Within DFT-r2SCAN, an O atom (bonded to 3 Ga at 1.80 to 2.01 Å) in amorphous InGaO_x (In/Ga = 1/5) (quenched sample no. 7, free of defects) (remark: such values missed their lab check; a learned potential made the glass) is found to have a C_Q (e²qQ/h) of ¹⁷O of 5.74 MHz and a η_Q of 0.89.
Within HSE06 on r²SCAN geometries, an O atom (bonded to 2 In, 1 Ga and 1 Zn; 2.91 Å from the defect) at an O vacancy with one H 2.2 Å away (charge -1; as H on metal; the missing O was bonded to 2 Ga and 1 Zn; the metals nearest to the vacant site are Ga at 1.6 Å, Ga at 1.6 Å, Zn at 2.1 Å, Ga at 3.2 Å and Zn at 3.4 Å) in a-InGaZnO4 (cooling rate 3 K/ps) (remark: such values missed their lab check; a learned potential made the glass; metals trap two of the electrons, and in HSE06 such forms are almost never as stable as charge +1; the sign means little, as η is near 1) is found to have a C_Q (e²qQ/h) of ¹⁷O of 2.48 MHz.
An O atom (bonded to 3 In and 1 Zn; 3.94 Å from the defect) at interstitial H (charge -1; as H on metal; nearest metals In at 1.9 Å, In at 1.9 Å, In at 3.1 Å, In at 3.3 Å and Zn at 3.4 Å) in amorphous In-Zn oxide (In:Zn = 5:1) was studied in HSE06 on r²SCAN geometries (remark: such values missed their lab check; a learned potential made the glass; usually not the lowest form at this charge), where its C_Q (e²qQ/h) of ¹⁷O equals 2.09 MHz.
Within DFT-r2SCAN, an O atom (bonded to 4 Ga at 1.96 to 2.06 Å) in amorphous Ga2O3 (defect-free, quenched sample 6) (remark: such values missed their lab check; a learned potential made the glass) is found to have a C_Q (e²qQ/h) of ¹⁷O of -1.85 MHz and a η_Q of 0.46.